At the HSE06 level, the tin–hydrogen complex (Sn_Ge–Hᵢ) in Ge (at the measured lattice, charge 0, spin 1/2, about C3v symmetry, nucleus: Ge with 4 Ge at 2.45 Å, 6.26 Å from the atom with the most spin, mean of 3 alike) (remark: this charge is never the stable one; sensitive to the k-mesh; the isotropic part lacks core polarization) shows an isotropic ⁷³Ge hyperfine coupling a of -5.43 MHz and an axial ⁷³Ge hyperfine coupling b (A∥ = a + 2b) of -0.66 MHz.